Computed values

Formula, Symmetry, Case, Theory, Remark, Lanthanum-139 principal hyperfine constant closest to zero [MHz], ¹³⁹La A-tensor principal component (intermediate in magnitude) [MHz], Principal ¹³⁹La hyperfine coupling of largest magnitude [MHz]
A-lanthanum oxide, -, "Si–vacancy complex (Si(La)–Vac(La)), charge -1, spin 1/2, about C1 symmetry, nucleus: La with 7 O at 2.26 to 2.93 Å, 2.51 Å from the atom with the most spin", HSE06, this charge is never the stable one; the isotropic part lacks core polarization, -11.6, -16.3, -19.9
HfZrO₄ (HZO), Pc, "La–La complex (La(Zr)–La(Zr)), polar orthorhombic phase, Hf and Zr in alternate (001) planes, charge -1, spin 1/2, about C1 symmetry, nucleus: La with 8 O at 2.23 to 2.97 Å, part of the defect, 5.79 Å from the atom with the most spin", HSE06, this charge is never the stable one; the isotropic part lacks core polarization, -0.21, -0.54, -0.57